## Hf₂Ti₂CN₃ in P4mm
HSE06 results
minimum optical phonon frequency ω_min at the Γ point (imaginary modes negative): 116.1 cm^-1

## ZrPd₂Al in Fm3̄m, in the ZrPd₂In lattice
HSE12 results
minimum optical phonon frequency ω_min at the Γ point (imaginary modes negative): -35.04 cm^-1

## Ti₃Ga₂ in R3̄m
PBEsol results
minimum optical phonon frequency ω_min at the Γ point (imaginary modes negative): 126.8 cm^-1

## LaYO3 in P3m1, -2.25% biaxial strain in the (0001) plane
r²SCAN results
minimum optical phonon frequency ω_min at the Γ point (imaginary modes negative): 119.5 cm^-1
direction-averaged lattice contribution to the thermal conductivity at 300 K: 5.460 W/(m·K)
κ_ph(300 K) perpendicular to the c axis: 5.505 W/(m·K)
lattice thermal conductivity κ_L along c at 300 K: 5.371 W/(m·K)
lattice thermal conductivity (κ_xx + κ_yy + κ_zz)/3 at 300 K with one isotope per element: 5.462 W/(m·K)

## Sc₂SiGeTe₆ in R3
LDA results
minimum optical phonon frequency ω_min at the Γ point (imaginary modes negative): 61.80 cm^-1

## LaNiO3 in Imma, +0.75% shear strain between [010] and [001]
PBEsol results
minimum optical phonon frequency ω_min at the Γ point (imaginary modes negative): 81.77 cm^-1

## LiAgIn2Te4 in I-4
r²SCAN results
minimum optical phonon frequency ω_min at the Γ point (imaginary modes negative): 36.06 cm^-1

## MgZn₂Te₃ in Cmc2₁
PBEsol results
minimum optical phonon frequency ω_min at the Γ point (imaginary modes negative): 38.02 cm^-1